Simulation summary

## Cs3C14 (space group P-3m1)
r2SCAN+rVV10 results
D_calc: 3.46 g/cm3
E_compound − E_competing phases: 11 meV/atom
crystal binding energy relative to isolated atoms: 6.56 eV/atom
D(EF): 0.27 per eV per atom

## Nb3S5 (space group P4_2/n)
r2SCAN meta-GGA results
E_form: -1.2 eV/atom

## HfS2 (space group P-3m1)
HSE06 hybrid DFT results
calculated E_gap: 2.1 eV
experimental value: band gap = 1.96 eV (n-type)

## MoTi3C4 (space group P6_3/mmc)
r2SCAN meta-GGA results
E_form: -0.8 eV/atom

## In3Y9N2 (space group P-3m1)
r2SCAN+rVV10 results
modulus of elasticity in shear: 45 GPa
Young modulus: 113 GPa

## BeAs2O6 (space group C2)
r2SCAN meta-GGA results
E_form: -1.6 eV/atom

## MnZrGe (space group Pnma)
r2SCAN meta-GGA results
D_calc: 7.10 g/cm3
E_compound − E_competing phases: 6 meV/atom
crystal binding energy relative to isolated atoms: 4.97 eV/atom
D(EF): 0.26 per eV per atom

## Al8Ru5 (space group I4/mmm)
r2SCAN meta-GGA results
bulk modulus B0: 192 GPa

## Cu4PtLa (space group F-43m)
r2SCAN meta-GGA results
V/N: 15 Å³/atom

## NbTeSeBr2 (space group P-1)
r2SCAN+D4 results
bulk modulus B0: 23 GPa

## PtMg (100) (space group P4/mmm)
r2SCAN meta-GGA results
vacuum work function: 4.1 eV

## InSbO4 (space group P2/c), (11-1) surface
r2SCAN meta-GGA results
E_vac − E_VBM: 7.5 eV

## CaRb2O2 (space group Pbcn)
HSE06 hybrid DFT results
calculated minimum direct energy gap: 3.50 eV
bandgap calculated with spin–orbit coupling (SOC): 3.50 eV

## HgScInSnS6 (space group P2/c)
HSE06 hybrid DFT results
calculated E_gap: 2.0 eV

## Mo3AlSi2ON8H3 (111) (space group Cm)
r2SCAN+D4 results
remark: may be polar
surface energy γ: 2.9 J m-2

## Ni3LuB2 (space group Cmmm)
r2SCAN meta-GGA results
modulus of elasticity in shear: 110 GPa
Young modulus: 282 GPa